First-principles data

chalcopyrite CuGaS₂; a search for surface states (r²SCAN) (remark: may differ on a face or cut of like energy); theoretical band gap narrowing due to unoccupied surface states: 0.00 eV; theoretical intrusion of filled surface bands into the bulk gap: 0.00 eV; theoretical portion of the bandgap spanned by surface states: 0.00 eV
Ag₂BeSiS₄ [I-4, No. 82]; a search for surface states (r²SCAN+rVV10) (remark: may differ on a face or cut of like energy; a learned potential puts a cut that couldn't be used 0.10 J/m² lower); theoretical band gap narrowing due to unoccupied surface states: 0.06 eV; theoretical intrusion of filled surface bands into the bulk gap: 0.13 eV; theoretical portion of the bandgap spanned by surface states: 0.20 eV
Zn₂GeSiAs₄ [I-4, No. 82]; a search for surface states (r²SCAN) (remark: may differ on a face or cut of like energy); theoretical band gap narrowing due to unoccupied surface states: 0.44 eV; theoretical intrusion of filled surface bands into the bulk gap: 0.00 eV; theoretical portion of the bandgap spanned by surface states: 0.44 eV
InSbTe [Pnma, No. 62]; a search for surface states (r²SCAN+rVV10); theoretical band gap narrowing due to unoccupied surface states: 0.00 eV; theoretical intrusion of filled surface bands into the bulk gap: 0.00 eV; theoretical portion of the bandgap spanned by surface states: 0.00 eV
AgAl₃As₂Se₂ [P-4m2, No. 115]; a search for surface states (r²SCAN); theoretical band gap narrowing due to unoccupied surface states: 0.00 eV; theoretical intrusion of filled surface bands into the bulk gap: 0.00 eV; theoretical portion of the bandgap spanned by surface states: 0.00 eV
ZnAl₂GeN₄ [I-42m, No. 121]; a search for surface states (r²SCAN) (remark: may differ on a face or cut of like energy); theoretical band gap narrowing due to unoccupied surface states: 0.37 eV; theoretical intrusion of filled surface bands into the bulk gap: 0.57 eV; theoretical portion of the bandgap spanned by surface states: 0.94 eV
Cu₂CdSiTeSe₃ [Cm, No. 8]; a search for surface states (r²SCAN); theoretical band gap narrowing due to unoccupied surface states: 0.00 eV; theoretical intrusion of filled surface bands into the bulk gap: 0.00 eV; theoretical portion of the bandgap spanned by surface states: 0.00 eV
MgHgZn₂Se₄ [I-42m, No. 121]; a search for surface states (r²SCAN+rVV10) (remark: may differ on a face or cut of like energy); theoretical band gap narrowing due to unoccupied surface states: 0.00 eV; theoretical intrusion of filled surface bands into the bulk gap: 0.10 eV; theoretical portion of the bandgap spanned by surface states: 0.10 eV
DyAgTe₂ [P-42₁m, No. 113]; a search for surface states (r²SCAN+rVV10) (remark: 4f levels left out); theoretical band gap narrowing due to unoccupied surface states: 0.00 eV; theoretical intrusion of filled surface bands into the bulk gap: 0.00 eV; theoretical portion of the bandgap spanned by surface states: 0.00 eV
zinc-blende MgTe; a search for surface states (r²SCAN); theoretical band gap narrowing due to unoccupied surface states: 0.01 eV; theoretical intrusion of filled surface bands into the bulk gap: 0.00 eV; theoretical portion of the bandgap spanned by surface states: 0.01 eV
Sn₂Sb₂Te₅ [P-3m1, No. 164]; a search for surface states (r²SCAN); theoretical band gap narrowing due to unoccupied surface states: 0.00 eV; theoretical intrusion of filled surface bands into the bulk gap: 0.00 eV; theoretical portion of the bandgap spanned by surface states: 0.00 eV
BaGa2As2 [P21/c]; a search for surface states (r²SCAN+rVV10) (remark: may differ on a face or cut of like energy); theoretical band gap narrowing due to unoccupied surface states: 0.30 eV; theoretical intrusion of filled surface bands into the bulk gap: 0.02 eV; theoretical portion of the bandgap spanned by surface states: 0.31 eV